First-principles data

Formula  Symmetry  Functional  Result
triclinic Ca3(BO3)2  No. 2  r²SCAN  number of electrons in occupied 2p states per B atom 1.0; mean energy of the filled boron 2p states measured from the valence band edge -4.46 eV; number of electrons in occupied 2p states per O atom 5.1; mean energy of the filled oxygen 2p states measured from the valence band edge -2.72 eV
tetragonal V5Al3  No. 139  r²SCAN  unscreened Drude plasma frequency ħω_p 3.26 eV; smallest principal value of unscreened ħω_p 3.12 eV; lowest plasmon energy 18.46 eV; solar absorptivity of the opaque material 41 %; T_lum (film thickness 10 nm) 19 %; bandwidth of hyperbolic dispersion 0.00 eV
monoclinic FePuF5  No. 15  r²SCAN+U  mean atomic volume 16.3 Å³/atom
AlS  C2/m  r²SCAN+rVV10  electron effective mass m_e* along the b direction 0.75 m0; m_e* at 5° from the ab-plane normal 1.1 m0; effective electron mass at 5° to the a direction 2.1 m0
orthorhombic V5Co  No. 65  r²SCAN  real part of the relative permittivity at 633 nm -4.1; imaginary dielectric function ε_2(633 nm) 27
rhombohedral Cs3RbK4I8  No. 166  r²SCAN+rVV10  ΔH_f -1.71 eV/atom
SmCrO4  I4122  r²SCAN+U  bulk-to-shear modulus ratio 2.94; compressional wave velocity 6.02 km s⁻¹; transverse sound velocity 2.91 km s⁻¹; average acoustic velocity 3.27 km s⁻¹; θ_D 405 K; κ_L,min 1.1 W m-1 K-1
Ba3P4O13  P1  r²SCAN  bulk-to-shear modulus ratio 2.14; compressional wave velocity 4.63 km s⁻¹; transverse sound velocity 2.49 km s⁻¹; average acoustic velocity 2.78 km s⁻¹; θ_D 333 K; κ_L,min 0.87 W m-1 K-1
rhombohedral Ag2NpI6  No. 146  HSE06  theoretical smallest valence-to-conduction band separation at the same k-point 1.64 eV
cubic TaFe3  No. 225  r²SCAN  imaginary part of the interband dielectric function at 0.5 eV 52; imaginary part of the interband dielectric function at 0.75 eV 33; imaginary part of the interband dielectric function at 1 eV 23; imaginary part of the interband dielectric function at 1.25 eV 19; imaginary part of the interband dielectric function at 1.5 eV 19; imaginary part of the interband dielectric function at 2 eV 27
rhombohedral NbHSeS  No. 160  HSE06  theoretical E_g 2.12 eV
PdCu7Zn4  P-1  r²SCAN  Pd 4d projected DOS at the Fermi level (states/eV per Pd atom) 0.21; Cu 3d projected DOS at the Fermi level (states/eV per Cu atom) 0.088; Zn 3d projected DOS at the Fermi level (states/eV per Zn atom) 0.007